Calculated properties

With r2SCAN, we obtain for a (110) slab of molybdenum nickel boride (P4/mbm) (non-spin-polarized) a vacuum work function of 4.44 eV.
Calculations on a (01-15) slab of Mo2Ta2C3 (R-3m) with r2SCAN yield a vacuum work function of 3.69 eV.
Calculations on a (101) slab of BiIn2Sb (P2/m) with r2SCAN+rVV10 yield a vacuum work function of 4.68 eV.
Calculations on the (001) surface of Fe7Co3Al10 (P2/m) with r2SCAN yield a vacuum work function of 4.30 eV.
With r2SCAN, we obtain for a (001) slab of Sn2InV9 (P4_2/mmc) a vacuum work function of 3.96 eV.
Calculations on a (102) slab of Fe3MnN4 (I-42m) with r2SCAN yield a vacuum work function of 4.50 eV.
Calculations on a (310) slab of kravtsovite (Ag2PdS) with r2SCAN+rVV10 yield a vacuum work function of 4.53 eV.
Calculations on a (101) slab of FeNb2 (I4/mmm) with r2SCAN yield a vacuum work function of 3.34 eV.
Calculations on a (112) slab of Bi2InCdBa (I-4m2) with r2SCAN+rVV10 yield a vacuum work function of 3.65 eV.
Calculations on the (110) surface of Na3In3Sn5 (P-43m) with r2SCAN+rVV10 yield a vacuum work function of 3.28 eV.
Calculations on the (111) surface of Mn2NiZn (Fm-3m) with r2SCAN yield a vacuum work function of 3.87 eV.
With r2SCAN, we obtain for a (001) slab of RhCoGe (Cmcm) a vacuum work function of 4.41 eV.
With r2SCAN, we obtain for a (210) slab of Rh3V5 (P-4m2) a vacuum work function of 4.20 eV.
Calculations on a (111) slab of PdMn3 (P-4m2) with r2SCAN yield a vacuum work function of 4.41 eV.
Calculations on a (010) slab of BiSc2Te (Pbcm) with r2SCAN yield a vacuum work function of 4.13 eV.
Calculations on a (331) slab of PbPd2Sc (Fm-3m) with r2SCAN yield a vacuum work function of 4.25 eV.
With r2SCAN, we obtain for the (011) surface of Ba2SrCu3O7 (Pmmm) a vacuum work function of 4.55 eV.
With r2SCAN, we obtain for a (010) slab of Y2SbTe2 (Ibam) a vacuum work function of 3.95 eV.
Calculations on a (111) slab of ZnNi2Fe (Fm-3m) with r2SCAN yield a vacuum work function of 4.50 eV.
Calculations on a (210) slab of A15 InNb3 with r2SCAN yield a vacuum work function of 4.10 eV.
With r2SCAN, we obtain for a (110) slab of SnHgNa2 (Cmcm) a vacuum work function of 3.12 eV.
With r2SCAN, we obtain for a (110) slab of ZnPd2Ni (P4/mmm) a vacuum work function of 4.61 eV.
Calculations on a (010) slab of Fe4MgP2 (Pnnm) with r2SCAN yield a vacuum work function of 3.47 eV.
With r2SCAN, we obtain for a (10-14) slab of Ta3B (R-3c) a vacuum work function of 3.75 eV.
Calculations on a (10-10) slab of Co9NbTa2 (P-3m1) with r2SCAN yield a vacuum work function of 4.40 eV.
Calculations on a (110) slab of PtPdCo6 (Fm-3m) with PBEsol yield a vacuum work function of 4.72 eV.
With r2SCAN, we obtain for a (110) slab of Co3Si (Cmcm) a vacuum work function of 4.38 eV.
With r2SCAN+rVV10, we obtain for the (011) surface of Y2Rh2IrAuHg2 (Pmmm) a vacuum work function of 4.00 eV.
With PBEsol, we obtain for a (001) slab of CoNiCa2N2 (P4_2/mnm) a vacuum work function of 1.87 eV.
Calculations on the (102) surface of Ni5Pd2Cu (P4/mmm) with PBEsol yield a vacuum work function of 4.88 eV.
With r2SCAN, we obtain for a (001) slab of strontium triarsenide (C2/m) a vacuum work function of 2.69 eV.
With r2SCAN, we obtain for a (110) slab of CuRhTa (Imm2) a vacuum work function of 4.97 eV.